Calculated properties

bond scission of adsorbed RuHCl(CO)3 that gives RuCl(CO)3* and H* on ruthenium (0001)
functional: rev-vdW-DF2
d(Ru–H) at the transition state for the bond being cleaved: 2.17 Å
magnitude of the TS imaginary frequency with the slab atoms held fixed: 334 cm⁻¹
q_ads(TS), net Bader charge: -0.97 e
E_ZPE(TS) − E_ZPE(IS): -0.04 eV

RuH2(PF3)(a) → RuH(PF3)(a) + H(a) on the Al-terminated (100) face of RuAl
functional: rev-vdW-DF2
d(Ru–H) at the transition state for the bond being cleaved: 2.64 Å
magnitude of the TS imaginary frequency with the slab atoms held fixed: 273 cm⁻¹
q_ads(TS), net Bader charge: -1.99 e
E_ZPE(TS) − E_ZPE(IS): -0.10 eV